Computed values

Crystal	Space group	System	Theory	Summed spin population Σρ(Al) [electrons]	Summed spin population Σρ(Mg) [electrons]	Summed spin population Σρ(O) [electrons]
α-Al<sub>2</sub>O<sub>3</sub>	R-3c	Mg–vacancy defect pair (MgAl–VO), charge 0, spin 1/2, about C1 symmetry	HSE06 hybrid DFT	0.51	0.18	0.31